Calculations on Ti2ZrHfO8 (space group C222) (under uniaxial strain of +3% in the [010] direction) with mBJ (remark: doubtful) yield an electron effective mass of 1.19 electron masses.
With GLLB-SC, we obtain for Mo3WS6Se2 (space group Pm) (under uniaxial strain of -0.5% in the [010] direction) (remark: doubtful) an electron effective mass of 0.73 electron masses.
Calculations on YGaAl2N4 (space group P-42m) (-1% uniaxial strain along [001]) with DFT (PBEsol) yield an electron effective mass of 0.24 electron masses.
Calculations on tetragonal lead(II) titanate with DFT (PBEsol) (remark: doubtful) yield an electron effective mass of 0.77 electron masses.
Calculations on RbKCa2F6 (space group Fm-3m) with r2SCAN meta-GGA yield an electron effective mass of 0.53 electron masses.
Calculations on Cu2Al2S3Se (space group C2) with vdW-DF-C09 yield an electron effective mass of 0.23 electron masses.
With DFT (PBE), we obtain for ordered W0.75Mo0.25O3 (space group I4mm) (+1.5% (100) biaxial strain, out-of-plane dimension fixed) (remark: doubtful: the gap is so narrow that the bands may be inverted) an electron effective mass of 0.23 electron masses.
With RPBE, we obtain for Ba2ZrTiO6 (space group Fm-3m) an electron effective mass of 0.64 electron masses.
With DFT (PBE), we obtain for TaBiPb2O6 (space group I4/m) an electron effective mass of 0.41 electron masses.
Calculations on HfZr3O8 (space group Pmm2) (-2.4% uniaxial strain along [010], other dimensions held) with RPBE yield an electron effective mass of 0.85 electron masses.
Calculations on AlBN2 (space group P3m1) with vdW-DF (remark: doubtful) yield an electron effective mass of 0.47 electron masses.
Calculations on ordered Ga0.5Al0.5N (space group P3m1) (uniaxial [0001] strain of +2%, laterally clamped) with PBE+D3(BJ) yield an electron effective mass of 0.23 electron masses.
With DFT (PBE), we obtain for ScBN2 (space group P3m1) (remark: doubtful) an electron effective mass of 0.94 electron masses.
With DFT (PBEsol), we obtain for LiCSe2 (space group P21/c) an electron effective mass of 0.61 electron masses.
With LAK, we obtain for beta-tetraphosphorus pentasulfide (shear strain of +3.6% between the [100] and [010] directions) (remark: doubtful) an electron effective mass of 0.85 electron masses.
With DFT (PBE), we obtain for BiPCr2O6 (space group R3) (remark: not the ground state) an electron effective mass of 1.81 electron masses.
With PBEsol+D3, we obtain for Al4Te2SeS (space group P3m1) an electron effective mass of 0.43 electron masses.
Calculations on m-hafnium(IV) oxide (-1.5% (100) biaxial strain) with DFT (PBE) yield an electron effective mass of 1.56 electron masses.
Calculations on Zr2SrBaO6 (space group Amm2) with DFT (PBEsol) yield an electron effective mass of 0.51 electron masses.
Calculations on MgPbS2 (space group R-3m) with DFT (PBEsol) yield an electron effective mass of 0.29 electron masses.
Calculations on Ti2BiKO6 (space group P4/mmm) with r2SCAN meta-GGA yield an electron effective mass of 0.75 electron masses.
Calculations on K2GeAs2 (space group Ibam) (+3% (001) biaxial strain, out-of-plane dimension fixed) with DFT (PBEsol) (remark: doubtful) yield an electron effective mass of 1.06 electron masses.
With DFT (PBEsol), we obtain for KNbO3 (space group Pm-3m) (-0.8% uniaxial strain along [111]) an electron effective mass of 0.38 electron masses.
Calculations on SnGeTi2O8 (space group P3) (at p = 6 GPa) with DFT (PBEsol) yield an electron effective mass of 1.30 electron masses.